First-principles data

When the initial uptake of tricarbonyl(trimethylenemethane)ruthenium after the inhibitor butanethiol (100 Pa; a full layer wherever it stays) on disordered RuO2 layer on Ru(0001), with 3.8 OH per nm² (a model of ruthenium's native oxide) versus amorphous SiO2 with 4.1 OH per nm² (p_precursor = 10 Pa) is calculated with transition-state theory on optB88-vdW//r2SCAN+rVV10 (no better than guessing on published processes) (remark: r2SCAN+rVV10 missed its lab check on sticking probabilities; first steps on ideal surfaces, not a film's selectivity; one patch of a glass that a learned potential made; the limits are for a further step that takes 1 s or no time; the reference surface relaxed to a lower form; the slab has a lower form; this approach missed its lab check on selectivity; uptake on oxidised Ru may be too low), the lower bound of log10 of the oxidized-Ru-to-SiO2 uptake-rate ratio at 250 °C is -11.1, the lower bound of log10 of the oxidized-Ru-to-SiO2 uptake-rate ratio at 350 °C is -9.2, the log10 of the oxidized-Ru/SiO2 uptake rate ratio, upper limit, at 250 °C is -8.8 and the log10 of the oxidized-Ru/SiO2 uptake rate ratio, upper limit, at 350 °C is -5.3.